Simulation summary

MgAl2O4 spinel (Fd-3m), Hf on Mg's site
functional: DD-RSH-CAM
Hf–O nearest-neighbour bond length for charge -1: 1.97 Å
off-centre displacement of the Hf atom at charge -1: 0.20 Å
Hf–O nearest-neighbour bond length for charge -2: 1.98 Å
off-centre displacement of the Hf atom at charge -2: 0.41 Å